Calculated properties

Calculations on Cs₆Fe₄O₉ (space group R-3) with r²SCAN+rVV10 yield a crystallographic density D_x of 5.01 g/cm³, a formation energy with respect to competing phases of 0 meV per atom and an atomization energy per atom of 4.37 eV per atom. Calculations on CeRu5Al4 (space group R-3m) with r²SCAN yield a crystallographic density D_x of 8.64 g/cm³, an atomization energy per atom of 5.61 eV per atom and a Fermi-level density of states of 0.409 per eV per atom. With r²SCAN, we obtain for Sc₂Pt₂In (space group P4/mbm) a crystallographic density D_x of 10.38 g/cm³, a formation energy with respect to competing phases of 1 meV per atom, an atomization energy per atom of 5.51 eV per atom and a Fermi-level density of states of 0.51 per eV per atom. Calculations on Mn₁₈Al₁₉Si₁₇ (space group P4mm) with r²SCAN yield a crystallographic density D_x of 5.09 g/cm³, a formation energy with respect to competing phases of 13 meV per atom, an atomization energy per atom of 4.11 eV per atom and a Fermi-level density of states of 0.22 per eV per atom. With GGA-PBE, we obtain for InCr₅Te₈ (space group C2/m) a crystallographic density D_x of 6.23 g/cm³, a formation energy with respect to competing phases of 28 meV per atom, an atomization energy per atom of 3.20 eV per atom and a Fermi-level density of states of 0.25 per eV per atom. With r²SCAN, we obtain for CaCdZn (space group P-6m2) a crystallographic density D_x of 5.09 g/cm³ and a Fermi-level density of states of 0.565 per eV per atom. With GGA-PBE, we obtain for BiGeF₅ (space group P2₁) a crystallographic density D_x of 4.58 g/cm³, a formation energy with respect to competing phases of 12 meV per atom and an atomization energy per atom of 3.99 eV per atom. With r²SCAN, we obtain for Li₂BaTe₂ (space group P-3m1) a crystallographic density D_x of 4.27 g/cm³, a formation energy with respect to competing phases of 19 meV per atom and an atomization energy per atom of 3.49 eV per atom.